DFT results

| Compound | Symmetry | Case | Theory | E$_{vac}$ − E$_{VBM}$ [eV] |
|---|---|---|---|---|
| Ag2AuIn3O6 | C2/m | (31-1) surface | r2SCAN+rVV10 | 5.50 |
| ScInSiO$_{5}$(101) | Pnma | - | DFT (r2SCAN) | 6.46 |
| RhVO4 | I41md | (100) surface | DFT (r2SCAN) | 6.33 |
| Hf$_{3}$N$_{4}$(201) | C2/m | - | DFT (r2SCAN) | 5.56 |
| K3TaTe4 | I-43m | (100) surface | r2SCAN+rVV10 | 5.28 |
| Sr$_{6}$Zr$_{3}$O$_{10}$S$_{2}$(100) | P2$_{1}$/c | - | DFT (r2SCAN) | 5.15 |
| MgGeN2 | I-42d | (110) surface | DFT (r2SCAN) | 5.53 |
| HgIn2SnSe2S4 | I41/amd | (001) surface | r2SCAN+rVV10 | 5.92 |
| AgCd$_{2}$GaSe$_{2}$S$_{2}$(010) | Cm | - | r2SCAN+rVV10 | 5.82 |
| Cu$_{3}$B$_{2}$O$_{6}$(10$\bar{2}$) | P$\bar{1}$ | - | r2SCAN+U+rVV10 | 5.57 |
| SrCaGe(100) | Pnma | - | r2SCAN+rVV10 | 2.31 |
| GeS$_{2}$(001) | P4$_{2}$/nmc | - | r2SCAN+rVV10 | 6.28 |